DD-PBE0 on HSE06 geometries predicts that S<sub>O</sub> in β-Ga<sub>2</sub>O<sub>3</sub> in C2/m (charge +1, spin 1/2, on the O site with 3 Ga at a mean 1.91 Å, about C1 symmetry, nucleus: Ga with 4 O at 1.82 to 1.87 Å, 2.98 Å from the atom with the most spin) (remark: this charge is never the stable one; the isotropic part lacks core polarization) has an isotropic hf interaction constant a of ⁶⁹Ga of -34.2 MHz and an anisotropic part (A∥ − a<sub>iso</sub>)/2 of the ⁶⁹Ga hyperfine interaction of -0.90 MHz.
HSE gives Ta<sub>Ga</sub> in wurtzite GaN (charge +1, spin 1/2, about Cs symmetry, nucleus: Ga with 4 N at 1.93 to 1.97 Å, 3.28 Å from the atom with the most spin, mean of 2 alike) (remark: the isotropic part lacks core polarization) an isotropic hf interaction constant a of ⁶⁹Ga of 44.6 MHz and an anisotropic part (A∥ − a<sub>iso</sub>)/2 of the ⁶⁹Ga hyperfine interaction of 2.12 MHz.